{"formula": "ordered Si0.5Ge0.5O2", "sg": "C2/c", "xc": "rigid-ion Morse (force field)", "energy relative to the composition-weighted average of SiO2 and GeO2 in their C2/c forms [meV per atom]": 10.24}
{"formula": "Si2GeO6", "sg": "Cc", "xc": "MACE-MPA-0 (machine-learned potential)", "energy relative to the composition-weighted average of SiO2 and GeO2 in their C2/c forms [meV per atom]": 7.843}